First-principles data

RPBE against the same mixture relaxed again gives Ca6 S8 Zr1 (Fm-3m) (compare: mixture) a RPBE formation energy with respect to the mixture of competing phases of -6 meV per atom. RPBE against the same mixture relaxed again predicts that Ag5 Li8 (I-43m) (compare: mixture) has a RPBE formation energy with respect to the mixture of competing phases of -5 meV per atom. RPBE against the same mixture relaxed again gives TiTaRu2 (Fm-3m) (compare: mixture) a RPBE formation energy with respect to the mixture of competing phases of 24 meV per atom. RPBE against the same mixture relaxed again gives Ga1 N3 Zr4 (P63/mmc) (compare: mixture) a RPBE formation energy with respect to the mixture of competing phases of 2 meV per atom. RPBE against the same mixture relaxed again gives TiW3 (Fm-3m) (compare: mixture) a RPBE formation energy with respect to the mixture of competing phases of 29 meV per atom. RPBE against the same mixture relaxed again predicts that N5 Na1 Ta3 (Cmcm) (compare: mixture) has a RPBE formation energy with respect to the mixture of competing phases of 49 meV per atom. RPBE against the same mixture relaxed again gives C4 Nb1 Ti5 (C2/m) (compare: mixture) a RPBE formation energy with respect to the mixture of competing phases of 51 meV per atom. RPBE against the same mixture relaxed again predicts that calcium scandate (Pnma) (compare: mixture) has a RPBE formation energy with respect to the mixture of competing phases of 4 meV per atom.